Computed values

La,Ga-codoped m-Hf0.5Zr0.5O2 (P21/c), 6.25% La and 6.25% Ga per cation site, compensating V_O on 3.12% of O sites, 0 GPa, Hf14Zr14La2Ga2O62 quasirandom supercell, single configuration by r2SCAN+rVV10 (remark: not checked against measurements) => Hill-averaged bulk modulus 164 GPa, VRH shear modulus 80 GPa
polar orthorhombic (Pca21) Hf0.5Zr0.5O2 with C on 6.25% of the cation sites, stress-free, one quasi-random Hf15Zr15C2O64 cell by r2SCAN (remark: not checked against measurements) => Hill-averaged bulk modulus 196 GPa, VRH shear modulus 96 GPa
Ca-doped polar orthorhombic Hf0.5Zr0.5O2 (Pca2₁) with Ca on 3.12% of cation sites and charge-compensating vacancies on 1.56% of O sites, 0 GPa, Zr16Hf15CaO63 quasirandom supercell, single configuration by r2SCAN (remark: not checked against measurements) => Hill-averaged bulk modulus 209 GPa, VRH shear modulus 104 GPa
Sr-doped polar orthorhombic HfO2 (Pca2₁) with Sr on 9.38% of cation sites and charge-compensating vacancies on 4.69% of O sites, 0 GPa, Hf29Sr3O61 quasirandom supercell, single configuration by r2SCAN+rVV10 (remark: not checked against measurements; the polar phase is strongly distorted; uncertain, as one strain is very soft) => Hill-averaged bulk modulus 188 GPa, VRH shear modulus 85 GPa
Nb/N co-substituted tetragonal Hf0.5Zr0.5O2 of space group P42/nmc, with Nb on 12.5% of cation sites and N on 6.25% of anion sites, 0 GPa, Hf14Zr14Nb4O60N4 quasirandom supercell, single configuration by r2SCAN+rVV10 (remark: not checked against measurements) => Hill-averaged bulk modulus 183 GPa, VRH shear modulus 44 GPa
Y:ZrO2 (polar Pca2_1, 12.5% cation substitution, adjacent cation planes ⊥ a filled in sequence, compensating vacancies on 3.12% of O sites), Zr28Y4O62 supercell, cell shape and volume relaxed to zero stress by HSE06 (remark: not checked against measurements; the polar phase is strongly distorted) => Hill-averaged bulk modulus 196 GPa, VRH shear modulus 87 GPa
La-doped polar orthorhombic HfO2 (Pca2₁) with La on 12.5% of cation sites and charge-compensating vacancies on 3.12% of O sites, 0 GPa, Hf28La4O62 quasirandom supercell, single configuration by r2SCAN+rVV10 (remark: not checked against measurements) => Hill-averaged bulk modulus 202 GPa, VRH shear modulus 87 GPa
P21/c-phase Hf0.5Zr0.5O2 doped with silicon (3.12% of cations) and containing uncompensated oxygen vacancies (3.12% of oxygen sites), 0 GPa, Zr16Hf15SiO62 quasirandom supercell, single configuration by r2SCAN+rVV10 (remark: not checked against measurements) => Hill-averaged bulk modulus 161 GPa, VRH shear modulus 87 GPa